First-principles data

ZrCoCu₄ [F4̄3m, cubic] was studied in PBEsol+DMFT, where its highest long-lived on-site d-electron moment in the paramagnetic (PM) phase equals 0.871 μB and its largest equal-time local magnetic moment of any d shell equals 1.604 μB.

Within r2SCAN-L, a neutral Cu-on-Y antisite (Cu_Y) in Y₂CuZnAs₂O₂ [P4̄m2, tetragonal] (vs. pure elements, 32 atoms/cell) (remark: doubtful: it includes the strain energy of another functional's geometry) is found to have a formation energy E_f of 7.4 eV.